Simulation summary

HSE06 run on 4H-SiC [P63mc], vanadium (V, which isn't a vacancy) on Si's site next to a vacancy of C, on the hexagonal site of C and the hexagonal site of Si, net spin 2 μB at charge +1 and 1 μB at charge 0 (remark: the spin is unsure; such values missed their lab check) finished: emission width at 0 K (hole capture at charge 0) = 0.39 eV